Simulation summary

With HSE06, we obtain for Mn substituting for Fe in FeCo3Ga2 [P4/mmm] (1 in 4) (remark: doubtful: the cells may be in different spin or electronic states, so their differences needn't come from the stated change) a density of states within about 0.4 eV of the Fermi level of 0.172 states/eV per atom, a spin polarisation near the Fermi level of 14.72 % and a net spin moment of the cell of 22.43 μB.

With HSEsol, we obtain for CoGeLaN [P4/nmm] a density of states within about 0.4 eV of the Fermi level of 0.300 states/eV per atom.

With r²SCAN, we obtain for Al8YZr3 [R3m] a density of states within about 0.4 eV of the Fermi level of 0.367 states/eV per atom.

With LDA, we obtain for Ti6Mo3WRh2 [I4mm] a density of states within about 0.4 eV of the Fermi level of 1.015 states/eV per atom.

Calculations on an As-on-Sb substitution (AsSb) in Mg2Pt5Sb [Pbam] (1 out of 4) with HSE06 yield a density of states within about 0.4 eV of the Fermi level of 0.281 states/eV per atom.

With r²SCAN+SOC, we obtain for a Nb-on-Mo substitution (NbMo) in C3MoTi2W [P1] (1 out of 4) a density of states within about 0.4 eV of the Fermi level of 0.354 states/eV per atom.

Calculations on an Ag-on-Pd substitution (AgPd) in Fe3NiPd4 [C2/m] (1 out of 16) with HSE06 (remark: doubtful: the cell isn't fully relaxed) yield a density of states within about 0.4 eV of the Fermi level of 0.266 states/eV per atom, a spin polarisation near the Fermi level of -31.09 %, a net spin moment of the cell of 48.97 μB and a largest spin moment on one atom of 3.615 μB.

Calculations on a neutral Al vacancy (VAl) in AlIn3Pd4 [R3] (32-atom simulation cell) with GGA-PBEsol yield a density of states within about 0.4 eV of the Fermi level of 0.384 states/eV per atom.

Calculations on TiTa2Si2 [P4/mbm] with vdW-DF-cx yield a density of states within about 0.4 eV of the Fermi level of 0.359 states/eV per atom.

Calculations on an Ag-on-Pt substitution (AgPt) in Ga3PtSr [I4mm] (1 out of 5) with rev-vdW-DF2 yield a density of states within about 0.4 eV of the Fermi level of 0.419 states/eV per atom.

Calculations on Co2HfSi2 [I4/mmm] with mBEEF yield a density of states within about 0.4 eV of the Fermi level of 0.440 states/eV per atom.

With HSEsol, we obtain for a Nb-on-Si substitution (NbSi) in 1T-SiTe2 (1 out of 18) (remark: doubtful) a density of states within about 0.4 eV of the Fermi level of 0.294 states/eV per atom.

With r²SCAN+D3(BJ)-ATM, we obtain for a Zn-on-Ag substitution (ZnAg) in Ag2Al8Cu3 [Cmmm] (1 out of 4) a density of states within about 0.4 eV of the Fermi level of 0.244 states/eV per atom.

With HISS, we obtain for a neutral Sc vacancy (VSc) (11-fold site) in Pd3Sc2Sn2 [R3m] (28-atom simulation cell) a density of states within about 0.4 eV of the Fermi level of 0.470 states/eV per atom.

Calculations on a neutral Zr vacancy (Vac_{Zr}) (next to 5 Ni, 7 V and 4 Zr) in NiVZr [Amm2] (36-atom simulation cell) with r²SCAN yield a density of states within about 0.4 eV of the Fermi level of 1.115 states/eV per atom.

Calculations on a Ni-on-Au substitution (NiAu) in AuCuMgY [F-43m] (1 out of 8) with r²SCAN yield a density of states within about 0.4 eV of the Fermi level of 0.579 states/eV per atom.

Calculations on Ca4Ge3Pt4Si [R3] with GGA-PBEsol yield a density of states within about 0.4 eV of the Fermi level of 0.309 states/eV per atom, a shear modulus (Hill average) of 11.47 GPa, a Young's modulus (Hill average) of 32.89 GPa, a highest zone-centre vibration of the computed cell of 420.2 cm⁻¹, an energy of mixing from CaPtSi and CaPtGe in the P213 structure of -2.645 meV/atom and a Poisson's ratio (Hill average) of 0.433.

Calculations on BaCa3Ir [R-3m] with r²SCAN+SOC yield a density of states within about 0.4 eV of the Fermi level of 0.722 states/eV per atom.

Calculations on a neutral Nb vacancy in NbWTi2C4 [R-3m] (32-atom cell) with r²SCAN yield a density of states within about 0.4 eV of the Fermi level of 0.275 states/eV per atom.

With r²SCAN, we obtain for a N-on-O substitution (NO) (next to 1 Mn) in MnO8RuSr4 [Cmmm] (1 out of 16) (remark: not the ground state; doubtful) a density of states within about 0.4 eV of the Fermi level of 0.145 states/eV per atom, a spin polarisation near the Fermi level of -24.15 %, a net spin moment of the cell of 11.66 μB and a largest spin moment on one atom of 2.748 μB.

With MS1, we obtain for VNi5 [C2/m] a density of states within about 0.4 eV of the Fermi level of 1.075 states/eV per atom.

Calculations on half-Heusler AuErPb with r²SCAN yield a density of states within about 0.4 eV of the Fermi level of 1.532 states/eV per atom, a spin polarisation near the Fermi level of -89.41 % and a largest spin moment on one atom of 2.775 μB.

Calculations on Ta2CoAl3 [R-3m] with vdW-DF3-opt2 yield a density of states within about 0.4 eV of the Fermi level of 0.765 states/eV per atom.

With HSE06, we obtain for a Cd-on-Al substitution (CdAl) in AlCo2Mn [P4/mmm] (1 out of 8) a density of states within about 0.4 eV of the Fermi level of 0.322 states/eV per atom, a spin polarisation near the Fermi level of -12.11 %, a net spin moment of the cell of 48.84 μB and a largest spin moment on one atom of 3.616 μB.

Calculations on an Ir-on-Pt substitution (IrPt) in L12 AgPt3 (1 out of 24) with HSE06 yield a density of states within about 0.4 eV of the Fermi level of 0.598 states/eV per atom.

Calculations on a Cl-on-C substitution (ClC) in CSb2Ti6 [P-62m] (1 out of 6) with LDA yield a density of states within about 0.4 eV of the Fermi level of 0.930 states/eV per atom.

With r²SCAN+SOC, we obtain for a Bi-on-Cd substitution (BiCd) in CdS4Yb2 [I41/amd] (1 out of 4) (remark: doubtful) a density of states within about 0.4 eV of the Fermi level of 2.649 states/eV per atom.

Calculations on a neutral S vacancy (site 7 of 7) in Nb3MoS7Se [R3m] (36-atom cell) with rVV10 yield a density of states within about 0.4 eV of the Fermi level of 0.533 states/eV per atom.

Calculations on Pd3Al [I4/mcm] with rev-vdW-DF2 yield a density of states within about 0.4 eV of the Fermi level of 0.575 states/eV per atom.

With PBEsol+U+SOC, we obtain for CmO2 [Fm-3m] (remark: doubtful) a density of states within about 0.4 eV of the Fermi level of 0.518 states/eV per atom.

Calculations on a Co-on-Cu substitution (CoCu) in CuMn2Pd5 [I4/mmm] (1 out of 4) with GGA-PBEsol yield a density of states within about 0.4 eV of the Fermi level of 0.795 states/eV per atom, a spin polarisation near the Fermi level of 2.61 %, a net spin moment of the cell of 37.63 μB and a largest spin moment on one atom of 3.888 μB.

Calculations on neutral Ir on the Co site (IrCo) (site 2 of 2) in Co2Ga2IrMn2Pt [P-4m2] (32-atom simulation cell) with r²SCAN+rVV10 yield a density of states within about 0.4 eV of the Fermi level of 0.375 states/eV per atom, a spin polarisation near the Fermi level of 38.82 %, a net spin moment of the cell of 37.47 μB and a largest spin moment on one atom of 3.542 μB.